DFT results

OV (q = 0) with three side-site C atoms in zinc-blende SiC under applied strain components of −1.2%, −1.2% and −1.2%
functional: our DFT code (PBE)
zero-phonon line: 1.242 eV
Huang-Rhys factor S: 0.772

C_B(0,1) C_B(1,2) C_N(0,1) C_N(1,2) O_N(-1,1) Be_B(-1,1) defect complex in hBN under (+1, 0)% strain
functional: ΔSCF with r2SCAN (spin-purified singlet)
zero-phonon line: 2.820 eV

negatively charged NV defect in cubic SiC with two germanium atoms in cap positions and carbon in the back position at a strain of (−2%, −2%, −0.5%)
functional: ΔSCF r2SCAN
zero-phonon line: 1.043 eV

NV⁻ in diamond (ε = (−0.5, −0.5, 0)%)
functional: VASP (PBE, k-mesh)
zero-phonon line: 1.775 eV
radiative lifetime: 35.9 ns
Stark dipole along z: 2.63 D